Computed values

Task: estimate the HSE06 result for tetragonal ordered BaMg₂Zn₀.₅Cd₀.₅Cu (P4mm, No. 99).
Answer: calculated band gap 0.00 eV

Task: estimate the r2SCAN result for trigonal CoPdAu₂In (P3m1, No. 156) (-1% uniaxial deformation along [0001]).
Answer: mean transverse normal strain 0.351 %